Simulation summary

According to DFT (r2SCAN), NiFe2TiO6 (R3) has a max. atomic spin moment ms of 4.029 μ_B.
According to r2SCAN+rVV10, W2MoVTe8 (tungsten molybdenum vanadium telluride) (P3m1) (biaxial ε∥ = +1.5%, (0001) plane) has a max. atomic spin moment ms of 1.263 μ_B, an E(ε) − E(0) of 5.121 meV/atom and a direction-averaged in-plane stress σip (positive for tension) of 2.081 GPa.